Q: What does r2SCAN meta-GGA give for a Si vacancy near the 4H-SiC/nitrided SiO₂ interface, polar faces (6.4 Å into the 4H-SiC from interface 2, the C face, (000-1), of 4H-SiC against nitrided SiO2, at a site bonded to 4 C) (remark: one site in one model; the same calculation in HSE06 missed its lab check)?
A: The thermodynamic transition level ε(-1/-2) relative to the 4H-SiC valence band maximum is 1.96 eV and the thermodynamic transition level ε(-2/-3) relative to the 4H-SiC valence band maximum is 2.35 eV.